Calculations on hydrogen interstitial (H_i) in a-In-Ga-Zn-O with In:Ga:Zn = 5:1:3 (independent structural model 3 with 168 atoms) with r2SCAN + transition-state theory (remark: a learned potential made the glass; not checked against measurements) yield a proton/deuteron diffusivity ratio (100 °C) of 3.6, a proton/deuteron diffusivity ratio (200 °C) of 2.8, a proton/deuteron diffusivity ratio (300 °C) of 2.4 and a proton/deuteron diffusivity ratio (400 °C) of 2.1.
With HISS, we obtain for an O vacancy holding two H in amorphous In-Zn oxide (In:Zn = 5:1) (mean over sites, Fermi level at the conduction band minimum, against ½O2 and ½H2) (remark: a learned potential made the glass; not checked against measurements) an energy of formation for charge state +2 of 2.08 eV and an energy of formation for charge state 0 of 3.84 eV.
With HSE06 on r2SCAN geometries, we obtain for a Ga atom (neighbours O at 1.92, 1.94, 1.94 and 2.03 Å; nearest metal Zn at 2.80 Å; 1.77 Å from the defect) with the most spin in its sphere at an O vacancy (charge +1; the missing O was bonded to 1 In, 1 Ga and 2 Zn; nearest metals Ga at 1.8 Å, Zn at 2.2 Å, In at 2.5 Å, Zn at 2.6 Å and Zn at 3.2 Å) in amorphous In-Ga-Zn-O (In:Ga:Zn = 1:1:4) (remark: not checked against measurements; a learned potential made the glass; this method's Ga and In couplings were 30 to 70% too small in two measured radicals; the isotropic part lacks core polarization; this form is never the stable one in HSE06) an isotropic hyperfine coupling a_iso of gallium-69 of 1709 MHz, a smallest-magnitude principal value of the ⁶⁹Ga hyperfine tensor of 1656 MHz, an intermediate-magnitude principal value of the ⁶⁹Ga hyperfine tensor of 1658 MHz and a principal ⁶⁹Ga HFCC (largest in magnitude) of 1812 MHz.
Calculations on gaseous SiPh(OMe)2 (name: dimethoxo(phenyl)silicon) with ωB97X-D3(BJ) yield a centre-to-ligand Si–C distance of 1.861 angstrom, a centre-to-ligand Si–O distance of 1.650 angstrom, an angle between the Si–C and Si–O bonds of 106 deg and an O–Si–O angle of 114 deg.
Calculations on the reaction Ru(dmpd)2* + O* → Ru(CH3C(CH2)CHC(CH2)CH2)(dmpd)* + OH* on Ru(10-15) (dmpd: 2,4-dimethylpentadienyl) with harmonic transition-state theory on rev-vdW-DF2 (remark: this method missed its lab check on barriers; a much lower path may exist) yield a log10 k_fwd (s⁻¹ per site, unit coverages) at 200 °C of -8.8, a log10 k_fwd (s⁻¹ per site, unit coverages) at 300 °C of -5.0, a log10 k_fwd (s⁻¹ per site, unit coverages) at 400 °C of -2.3 and a log10 of the reverse rate constant in s⁻¹ at 300 °C, per site at unit coverages of -14.7.
With B2GP-PLYP-D3(BJ)//ωB97X-D3(BJ), we obtain for the gas-phase ion-pair formation e⁻ + MeNHNH2 → CH3NHNH⁺ + H⁻ + e⁻ (parent molecule: methylhydrazine) (remark: not checked against measurements) a 0 K thermochemical limit for the reaction of 9.80 eV.
With HSE06 on r2SCAN geometries, we obtain for a Zn atom (bonded to 5 O; to 6 O without the defect; 3.98 Å from the defect) at interstitial H (charge -1; as H on metal; nearest metals Zn at 1.7 Å, In at 1.9 Å, Zn at 2.6 Å, Ga at 2.8 Å and Ga at 3.0 Å) in a-InGaZnO4 (cooling rate 270 K/ps) (remark: such values missed their lab check; a learned potential made the glass; usually not the lowest form at this charge) a C_Q (e²qQ/h) of ⁶⁷Zn of -19.4 MHz.
With DFT (r2SCAN), we obtain for an extra Ag atom in amorphous Ru50Ta50 (relaxed from the largest voids, mean over sites) (remark: not checked against measurements; a learned potential made the glass; some hops end in hardly any well) a formation energy of the saddle-point configuration of the lowest-barrier hop, with μ_Ag = E(bulk Ag) of 2.93 eV.
Calculations on the reactant complex of the gas-phase reaction Al(CH3CH(CH3)O)(CH3)2 + SiF(OH)(OSiH3)2 → Al(OSiF(OSiH3)2)(CH3)2 + CH3CH(CH3)OH (singlet; second reactant: a molecular model of a silanol beside a fluoride; surface modeled: silica) with ωB97M-V//ωB97X-D3(BJ) (remark: not checked against measurements) yield an enthalpy relative to the separated reactants at 298 K of -92.8 kJ/mol.
Calculations on an O atom (neighbours Ga at 1.80 Å (which has 4 O), Ga at 2.06 Å (6 O), In at 2.11 Å (5 O); 3.51 Å from the defect) at an O vacancy (charge 0; the missing O was bonded to 1 In, 1 Ga and 2 Zn; nearest metals Zn at 1.6 Å, Zn at 1.7 Å, In at 2.1 Å, Ga at 2.9 Å and Ga at 3.7 Å) in amorphous In-Ga-Zn-O (In:Ga:Zn = 1:1:2) with LAK ΔSCF on r2SCAN geometries (remark: not checked against measurements; a learned potential made the glass; includes a lasting rearrangement of the glass) yield an O 1s chemical shift in binding energy, referenced to the average of all O sites in the defect-free film of -0.14 eV.
With scalar-relativistic r2SCAN, we obtain for an isolated Ti⁰–Au⁰ atom pair (lowest state found, V(r)/(Z_1Z_2e²/4πε_0r)) (remark: not checked against measurements) a screening function at an interatomic distance of 0.3 Å of 0.117, a screening function at an interatomic distance of 0.35 Å of 0.0912, a screening function at an interatomic distance of 0.4 Å of 0.0714, a screening function at an interatomic distance of 0.45 Å of 0.0565, a screening function at an interatomic distance of 0.5 Å of 0.0454 and a screening function at an interatomic distance of 0.6 Å of 0.0303.
With optB88-vdW//rev-vdW-DF2, we obtain for the surface reaction SiCl2CH2CHCH2* → SiClCH2CHCH2* + Cl* on the Ni-terminated δ-Ni2Si(100) surface (axes b < a < c) (remark: not checked against measurements) a reaction energy with each species adsorbed separately of 0.12 eV.
With DFT (r2SCAN), we obtain for the asymmetric 48.2° grain boundary (5 -7 1)/(-1 -1 1) (Σ15) in L12 Al3Lu an areal excess volume of 0.33 angstrom, a shortest Al–Al interatomic distance of 2.55 angstrom, a minimum Al-Lu internuclear distance of 2.75 angstrom and a shortest Lu–Lu interatomic distance of 3.22 angstrom.
With detailed balance with unit sticking on RPBE//rev-vdW-DF2, we obtain for AlH2(EtCp) adsorbed on Al-terminated RuAl(100) (remark: the same calculation in rev-vdW-DF2 missed its lab check on binding energies) a lg(k_des/s⁻¹) at T = 200 °C of 3.7, a lg(k_des/s⁻¹) at T = 300 °C of 6.3 and a lg(k_des/s⁻¹) at T = 400 °C of 8.1.
Calculations on polar orthorhombic (Pca21) HfO2 with Ce on 18.8% of the cation sites (fully relaxed (zero stress), one Hf26Ce6O64 SQS realization, single ferroelectric domain, Voigt axes 1 ∥ long lattice vector and 3 ∥ P counted from fluorite) with DFT (r2SCAN) (remark: not checked against measurements) yield a d33 of -2.0 pm/V, a d31 of -3.4 pm/V, a d32 of -1.5 pm/V, a d15 of -2.4 pm/V, a d24 of 7.6 pm/V and an effective piezoelectric coefficient d33,f of a clamped film along c of -3.50 pm/V.
Calculations on the reaction ZrI4(g) + e⁻ → ZrI3⁺(g) + I(g) + 2e⁻ with PBE0-D3(BJ)//ωB97X-D3(BJ) (remark: not checked against measurements; includes a large, rough spin-orbit shift) yield a 0 K thermochemical limit for the reaction of 10.77 eV.
Calculations on the etch step (*Ge)3GeCl + H2O(g) + H2O(g) → (*Ge)3Ge(OH) + HCl(g) + H2O(g) (H2O replacing Cl, with a second H2O as the proton's relay) on slab of Ge(111) whose top-layer atoms are each capped with one Cl (cell area 1.25 nm²) with rev-vdW-DF2//r2SCAN+rVV10 (remark: not checked against measurements) yield a simultaneous adsorption energy of both reactant molecules (below zero when bound) of -0.43 eV, a ΣE(isolated products) − ΣE(isolated reactants) of 0.54 eV, an energy of the adsorbed products relative to the separated reactants of -0.11 eV and a product desorption energy (total for both gas molecules) of 0.65 eV.
With ωB97X-D3(BJ), we obtain for gaseous ClCO (name: chloroformyl radical) a C Hirshfeld charge of 0.14 e, an O Hirshfeld charge of -0.14 e, a Cl Hirshfeld charge of 0.00 e, a spin population (Hirshfeld) of the carbon atom of 0.51, a spin population (Hirshfeld) of the oxygen atom of 0.19 and a spin population (Hirshfeld) of the chlorine atom of 0.29.
Calculations on perovskite CaTiO3 with 1 Ti for Ca and 1 Ca vacancy in 8 formula units (lowest arrangement found, stress-free, space group Pmm2, pseudocubic axes a ≤ b ≤ c) with DFT-PBEsol (remark: the same calculation in PBEsol on the r2SCAN+rVV10 structure missed its lab check) yield an optical relative permittivity parallel to a of 6.27, an ε∞ along b of 6.24 and a high-frequency dielectric constant along c of 5.54.
With transition-state theory on HSE06-D3(BJ)//r2SCAN+rVV10, we obtain for the reaction N-H* + HfCl4 → N-HfCl3* + HCl at a full inhibitor layer of trichloro(propyl)silane (bound by Si(nPr)Cl3 + H* → SiC3H7Cl2* + HCl; 2.6 per nm²), less one molecule per cell, on amorphous Si3N4 with 4.3 NH2 and 4.3 NH per nm² (1.16 nm² cell, gas at 10 Pa) (remark: not checked against measurements; an unconfirmed saddle; its edge-sharing tetrahedra may be unusually reactive; one patch of a glass that a learned potential made; the slab has a lower form; with estimated vibrations) a lg(r_net / s⁻¹) per site, competing pathways excluded, T = 150 °C of -11.5, a lg(r_net / s⁻¹) per site, competing pathways excluded, T = 250 °C of -9.7 and a lg(r_net / s⁻¹) per site, competing pathways excluded, T = 350 °C of -8.4.
Calculations on N on As's site next to a vacancy of As in zinc-blende GaAs (F-43m) (charge -1, C1 symmetry, local vibrational mode: the 2nd highest of 3) with DFT (r2SCAN) yield a harmonic vibrational frequency of 458 1/cm, a harmonic vibrational frequency (64-site supercell, single k-point) of 448 1/cm and a ν̃_harm (¹⁴N → ¹⁵N at the defect's N) of 444 1/cm.
With harmonic transition-state theory on optB88-vdW//rev-vdW-DF2, we obtain for splitting of chemisorbed CH3CH2CH2C into adsorbed CH3CH2CHC and a hydrogen adatom on Al-terminated Al3Ti(110) (remark: the same calculation in rev-vdW-DF2 missed its lab check on barriers) a log10 of the rate constant of the forward reaction in s⁻¹ at 200 °C of 7.7, a log10 of the rate constant of the forward reaction in s⁻¹ at 300 °C of 8.6, a log10 of the rate constant of the forward reaction in s⁻¹ at 400 °C of 9.3 and a log10 of the reverse rate constant in s⁻¹ at 300 °C, per site at unit coverages of 10.2.
Calculations on hydrogen interstitial (H_i) in amorphous In-Ga oxide with In:Ga = 1:5 (-1 charge state, H–Ga bond length 1.57 Å, shortest H···O distance 2.43 Å) with DFT (r2SCAN) (remark: a learned potential made the glass; this method's wavenumbers just missed their lab check) yield a highest harmonic vibrational frequency of H of 1903 1/cm and a Bader net charge on hydrogen of -0.43 e.
With rev-vdW-DF2, we obtain for OH adsorbed on Si-terminated CoSi2(111) precovered with 16.1 Si per nm² (1.12 nm² cell) a minimum adsorbate–surface O–Si distance of 1.66 angstrom and an oxygen–hydrogen bond length in the adsorbate of 0.97 angstrom.
Calculations on the recoil ejection of H from the surface of initially bare Si(100), with buckled dimers (p(2×2)), then modified (added HF: 5.1 per nm²) (kick along the outward normal to the H atom, which has 1 H-Si bond to the surface and is outermost, 1.18 nm² cell at 0 K, one trajectory after a recoil of 3.707 eV) with r2SCAN molecular dynamics yield a potential energy change at 2.14 fs of 1.14 eV, a potential energy change at 4.98 fs of 2.55 eV, a potential energy change at 9.32 fs of 3.15 eV and a potential energy change at 15.59 fs of 3.40 eV.
Calculations on the reaction O-[C3H9Si]* + Mo(NtBu)2(NMe2)2 → O-Mo(NtBu)2(NMe2)* + [C3H9Si]NMe2 (Mo(NtBu)2(NMe2)2 = bis(tert-butylimido)bis(dimethylamido)molybdenum) at a full inhibitor layer of (dimethylamino)trimethylsilane (bound by SiMe3(NMe2) + H* → SiC3H9* + C2H7N; 2.7 per nm²), less one molecule per cell, on a-Al2O3 with an OH site density of 7.2 sites/nm² (surface cell area 1.11 nm²) with HSE06-D3(BJ)//r2SCAN+rVV10 (remark: not checked against measurements; one patch of a glass that a learned potential made; the slab has a lower form) yield an apparent barrier (transition state vs. separated reactants) of 0.55 eV, a reaction energy before product desorption, relative to the separated reactants of 0.10 eV and a ΔEr for non-interacting reactants going to non-interacting products of -0.12 eV.
Calculations on the decomposition CH3I* → CH3* + I* over MnP-structured RhSi (011), Si termination, axes b < a < c with harmonic transition-state theory on optB88-vdW//rev-vdW-DF2 (remark: the same calculation in rev-vdW-DF2 missed its lab check on barriers) yield a log10 of the rate constant of the forward reaction in s⁻¹ at 200 °C of 6.6, a log10 of the rate constant of the forward reaction in s⁻¹ at 300 °C of 7.5, a log10 of the rate constant of the forward reaction in s⁻¹ at 400 °C of 8.2, a log10 of the reverse rate constant in s⁻¹ at 300 °C, per site at unit coverages of -6.1 and a reactive sticking coefficient at 300 °C (log10) of -1.6.
Calculations on C on O's site in HfZrO4 (Pc) (polar orthorhombic phase, Hf and Zr in alternate (001) planes, charge -1, spin 1/2, on the O site with 2 Hf and 2 Zr at a mean 2.19 Å, about C1 symmetry, nucleus: Hf with 6 O at 2.08 to 2.31 Å and 1 C at 2.23 Å, 2.23 Å from the atom with the most spin) with hybrid DFT (HSE06) (remark: this charge is never the stable one) yield a net spin within the atom's Voronoi cell of 0.042 electrons, a l = 0 projected spin population in the atom's PAW sphere of 0.002 electrons, a p-orbital spin population in the atom's PAW sphere of 0.006 electrons and an integrated d spin density inside the atomic PAW sphere of 0.029 electrons.
Calculations on Sr(Ga) in GaN (gallium nitride) (q = -1, defect density 1×10²⁰ cm⁻³, without phonon-carrier scattering) with r2SCAN + T-matrix and Boltzmann transport (remark: this method missed its lab check on dopants that give free carriers; the defect's scattering is probably a little low) yield an avg. phonon-defect scattering rate (ΔIFC only, f = 1 THz) of 0.30 ns⁻¹, an avg. phonon-defect scattering rate (ΔIFC only, f = 1.5 THz) of 1.8 ns⁻¹, an avg. phonon-defect scattering rate (ΔIFC only, f = 2 THz) of 8.8 ns⁻¹, an avg. phonon-defect scattering rate (ΔIFC only, f = 3 THz) of 220 ns⁻¹, an avg. phonon-defect scattering rate (ΔIFC only, f = 4 THz) of 76 ns⁻¹ and an avg. phonon-defect scattering rate (ΔIFC only, f = 6 THz) of 39 ns⁻¹.
Calculations on O-deficient site (V_O) with 2 F added, close to the a-SiO2/a-InGaZnO4 interface (0.3 Å from interface 1 on the amorphous SiO2 side) with DFT (r2SCAN) (remark: one site in one model; not checked against measurements) yield an energy released on binding 2 free F atoms at constant charge +1 of 8.67 eV and an energy released on binding 2 free F atoms at constant charge 0 of 10.08 eV.
With hybrid DFT (HSE06), we obtain for a missing silicon atom near the interface of pseudomorphic Si0.75Ge0.25 on Si(001) (3.4 Å on the Si side of interface 1, site bonded to 4 Si atoms) (remark: one site in one model; a nearby site is lower; a lower state of another sort isn't counted; this method missed its lab check) an effective correlation energy U for defect charge q = +1 of 0.06 eV, an effective correlation energy U for defect charge q = 0 of 0.57 eV and an effective correlation energy U for defect charge q = -1 of 0.14 eV.
Calculations on H(i) in ceria (CeO2) with hybrid DFT (HSE06) (remark: not checked against measurements) yield a highest stable charge state of 1 e and a lowest stable defect charge state of 0.00 e.